[RPBE on rescaled r²SCAN geometries] additional N atom in a-Ta₇₅Si₂₅, one simulation cell, highest-energy saddle on the lowest-barrier system-spanning path, near neighbours Ta 1.96, 1.97, 2.05, 2.08 Å, without ZPE (remark: not checked against measurements; for H in metallic glasses such barriers are mostly above the measured ones; a learned potential made the glass): activation energy for permeation per atom relative to N₂ gas = -0.29 eV, diffusion activation energy ED = 2.13 eV